Within DFT (PBE), rhombohedral C5PbSi4 (#160) is found to have an electron effective mass of 0.37 m0.
Within DFT (PBEsol), monoclinic ordered Sc0.5Al0.5N (#12) (+3% shear strain between [010] and [100]) is found to have an electron effective mass of 0.34 m0.
Ruddlesden-Popper Sr2ZrO4 (I4/mmm) (at 12 GPa) was studied in rVV10 (remark: doubtful), where its electron effective mass equals 0.50 m0.
ScPbPI2 (P-6m2) was studied in rVV10, where its electron effective mass equals 0.87 m0.
Within revPBE, Cs2Pb2Cl3Br3 (Pmm2) is found to have an electron effective mass of 0.34 m0.
clinoenstatite-type magnesium metagermanate (at 4.5 GPa) was studied in DFT (PBE), where its electron effective mass equals 0.36 m0.
Within DFT (PBEsol), monoclinic Nb2O9Rb3Ta (#8) is found to have an electron effective mass of 0.72 m0.
WMo3Te8 (Imm2) (-1.5% biaxial strain in the (010) plane) was studied in DFT-LDA (remark: doubtful), where its electron effective mass equals 0.43 m0.